DFT results

- tetragonal Ti5Fe4Ir intermetallic (P4/mmm, tetragonal): r2SCAN + spin-orbit coupling anisotropy constant K 0.63 MJ/m³, magnetocrystalline anisotropy (MCA) 0.14 meV per magnetic atom
- triclinic manganese iron tungsten oxide Mn2FeWO6 (P1, triclinic): r2SCAN+U 1D u_rms(Mn) at 0 K 0.046 Å, 1D u_rms(Fe) at 0 K 0.043 Å, 1D u_rms(W) at 0 K 0.028 Å, 1D u_rms(O) at 0 K 0.057 Å
- monoclinic tantalum vanadium sulfide TaVS4 (P2/m, monoclinic): r2SCAN + spin-orbit coupling V orbital magnetic moment (spin quantization axis along [1 0 0.54]) -0.018 Bohr magnetons, orbital moment μ_L of V for b-axis magnetisation -0.023 Bohr magnetons
- tetragonal gadolinium palladium silicide GdPd2Si2 (I4/mmm, tetragonal): DFT (r2SCAN) first (lowest) plasmon energy 15.16 eV
- hexagonal strontium calcium phosphide Sr3Ca2P3 (P6_3/mcm, hexagonal): r2SCAN+rVV10 P 3p electron count per atom (filled states) 4.9, DOS-weighted average of E − E_VBM over occupied P 3p states -2.14 eV
- orthorhombic cesium tetrachloromercurate (Cs2HgCl4) (Pnma, orthorhombic): r2SCAN+rVV10 V_zz(Hg) -8.57 ×10²¹ V/m², electric field gradient asymmetry η at the mercury nucleus 0.82, Hg quadrupolar coupling magnitude 80.2 MHz, highest Hg NQR frequency 44.4 MHz
- a-Hf0.1818Si0.1818N0.1818O0.4545, N monovacancy (V_N): hybrid DFT (HSE06) (remark: this method missed its lab check in oxides; a learned potential made the glass) standard deviation of the site distribution of vertical levels for the +3 to +2 transition, referenced to the valence band top 0.15 eV, standard deviation of the site distribution of vertical levels for the +2 to +3 transition, referenced to the valence band top 0.48 eV, standard deviation of the site distribution of vertical levels for the +2 to +1 transition, referenced to the valence band top 0.28 eV, standard deviation of the site distribution of vertical levels for the +1 to +2 transition, referenced to the valence band top 0.75 eV
- monoclinic HfZr2Au6 intermetallic (C2/m, monoclinic): DFT (r2SCAN) electric field gradient asymmetry η at the hafnium nucleus 0.51
- monoclinic potassium iridium fluoride K3IrF7 (Cm, monoclinic): DFT (r2SCAN) V_zz(Ir) -40.8 ×10²¹ V/m², electric field gradient asymmetry η at the iridium nucleus 0.15, Ir quadrupolar coupling magnitude 805 MHz, highest Ir NQR frequency 404 MHz
- cubic NbCoRuSn intermetallic (F-43m, cubic): DFT (r2SCAN) average cobalt spin moment with its induced spin polarisation included 1.9 Bohr magnetons, average ruthenium spin moment with its induced spin polarisation included 0.25 Bohr magnetons
- tetragonal TiTaPt6 intermetallic (P4/mmm, tetragonal): DFT (r2SCAN) θ_CW 79 K, lowest magnon velocity 22 km s⁻¹
- tetragonal strontium iridium aluminum silicide SrIrAl4Si2 (P4/mmm, tetragonal): DFT (r2SCAN) Ir quadrupolar coupling magnitude 149 MHz, highest Ir NQR frequency 74.6 MHz
- CoRh4Zn2Ge (P4/mmm): r2SCAN + spin-orbit coupling Rh orbital magnetic moment (spin quantization axis along c) 0.015 Bohr magnetons, Rh orbital moment for magnetization along the a axis 0.011 Bohr magnetons
- triclinic (O2)FeF6 (P-1, triclinic): r2SCAN+rVV10 n-type DOS effective mass 35 mₑ, effective conduction band density of states (300 K) 5.3e+21 cm⁻³, CB1–CB2 separation within the CBM spin channel 0.64 eV, hole effective mass 19 mₑ, m_dh* 18 mₑ, effective density of states for holes at T = 300 K 1.9e+21 cm⁻³
- beta-Ga2O3 (C2/m), Hf on Ga's site next to a vacancy of O: hybrid DFT (HSE06) (remark: Hf_Ga–v_O(+2) is lower with its parts further apart) metastable ε(+2/+1) − E_v 1.85 eV, metastable E_c − ε(+2/+1) 2.35 eV
- trigonal strontium magnesium ruthenium oxide Sr3MgRu2O9 (P-3m1, trigonal): r2SCAN + spin-orbit coupling Ru orbital magnetic moment (spin quantization axis along c) -0.017 Bohr magnetons, Ru orbital moment for magnetization along the a axis -0.016 Bohr magnetons